Calculated properties

Si2GeO6 in C2 by LDA => highest Γ-point phonon frequency of the simulation cell 1065 cm^-1, mixing energy relative to SiO2 and GeO2 in the P3221 structure 12.79 meV atom⁻¹
ZrGeSi4N8 in Pm by PET-OMat-S (machine-learned potential) => highest Γ-point phonon frequency of the simulation cell 1037 cm^-1
Si2GeN4 in Imma by r2SCAN+D3(BJ)-ATM => highest Γ-point phonon frequency of the simulation cell 938.3 cm^-1, mixing energy relative to Ge3N4 and Si3N4 in the Fd-3m structure 62.51 meV atom⁻¹
strontium hydride in Fm-3m by PET-MAD-S 1.6 (machine-learned potential) => highest Γ-point phonon frequency of the simulation cell 1085 cm^-1